SiO2/Si0.5Ge0.5(001) strained to Si, Si dangling bond (backed by two Si and one Ge, a centre of the Pb family) near the interface, 0.9 Å into the Si0.5Ge0.5 from interface 1, total charge 0, reaction: Si• + HCl → Si-Cl + H / r²SCAN (remark: one path at one site in one model; the released atom ends up bonded, not free; the products have a lower arrangement; not checked against measurements) / E_FS − E_IS -0.37 eV
missing As atom with added O near the Al2O3-on-As-terminated-In0.5Ga0.5As(001) interface, 1.1 Å into the In0.5Ga0.5As from interface 1, the upper As-terminated (001) face of In0.5Ga0.5As against Al2O3 / TASK (remark: one site in one model; one charge is only metastable; the same calculation in HSE06 missed its lab check) / (+1/0) charge transition level above the VBM of In0.5Ga0.5As 0.93 eV
amorphous InGaZnO_x (In/Ga/Zn molar ratio 1/3/6), O atom (neighbours Zn at 1.89 Å (which has 4 O), Zn at 1.89 Å (4 O), In at 2.02 Å (5 O)), defect-free, quenched sample 7 / r²SCAN (remark: not checked against measurements; a learned potential made the glass) / initial-state O 1s core-level binding energy shift relative to the O average in the defect-free film -0.66 eV
the aqueous cleavage of the Si-N bond of SiF2-NH in the ring SiF2NH(SiH2NH) (a cluster model of silicon nitride) by HF with H3O⁺, 3 further explicit waters, etchant at 1 mol/L, its parts already together, an alternative to the lowest path found, associative path / r2SCAN-D4/SMD//B3LYP-D4 (remark: this method missed its lab check; a structure keeps a stray imaginary mode; ωB97M-V's Si-N barriers are far below those from measured etch rates) / Gibbs free energy barrier at 25 °C (largest rise from the reactants or any preceding minimum) 29.5 kJ mol⁻¹
α-Al2O3(0001) (hydroxylated, bridging OH: 15.3 nm⁻²), band of the Al-O stretch of OH bonded to two Al and Hf (mixed with the C-C stretch of CH3 bonded to C; one mode per cell) at the reacting site after the step O-H* + Hf(MeCp)2Me(OMe) → O-Hf(MeCp)2(OMe)* + CH4, 1.4 nm² cell / PBEsol (remark: the product may have lower forms) / avg. bond length (stretching bonds) 1.863 Å
amorphous In-Ga-O with In:Ga = 1:5, O atom (neighbours Ga at 1.87 Å (which has 4 O), Ga at 1.88 Å (4 O), Ga at 1.90 Å (4 O)), defect-free, quenched sample 3, rearranged to a lower form, 1 eV broadening, energy scale calibrated to ZnO's measured peak / LAK with a full core hole on r2SCAN geometries (remark: not checked against measurements; a learned potential made the glass) / oxygen K-edge photoabsorption cross section at peak 1 of 3 1.13 Mb / oxygen K-edge photoabsorption cross section at peak 2 of 3 1.12 Mb / O K-edge XAS peak height (absolute cross section, 3rd of 3 peaks) 1.01 Mb
amorphous Ga-Zn oxide (Ga:Zn = 1:1), metal with a share of the trapped electrons at an O vacancy holding one H (charge -1; with two electrons trapped on metals) / HSE06 ΔSCF on r2SCAN geometries (remark: not checked against measurements; a learned potential made the glass; some sites may ionize in a larger cell; some sites aren't minima in HSE06; some sites include a lasting rearrangement of the glass) / Zn 2p ΔBE spread (1σ over the 23 selected sites that are Zn) 0.37 eV
amorphous WO3, reaction W-O + HF → W-F + H-O of one molecule with one W-O bond, at one 1.94 Å bond picked as typical, with the attacked W bonded to 6 O, and the leaving O to 2 W at an angle of 121° to the bond / r2SCAN+rVV10 (remark: a learned potential made the glass; its cells are open ones, with large voids) / ZPVE contribution to the reactant-complex energy (w.r.t. the infinitely separated molecule and glass) 0.07 eV